Simulation summary

formula & case & functional & remark & Arrhenius activation energy for molecular desorption (250 °C) [eV] & log₁₀ of the Arrhenius prefactor for desorption of the intact molecule, in s⁻¹, at 250 °C & 150 °C rate constant for desorption as the intact molecule, as log10(k/s⁻¹) & 250 °C rate constant for desorption as the intact molecule, as log10(k/s⁻¹) \\
\hline
a-SiO$_2$ (4.1 OH/nm²) & bis(cyclopentadienyl)dihydridomolybdenum adsorbed on a full inhibitor layer of (dimethylamino)trimethylsilane (bound by SiMe3(NMe2) + H* → SiC3H9* + C2H7N; 2.8 per nm²), simulation cell cross-section 1.45 nm² & transition-state theory on r²SCAN+rVV10 & not checked against measurements; one patch of a glass that a learned potential made; the slab has a lower form; with estimated vibrations & 0.48 & 17.0 & 11.3 & 12.4 \\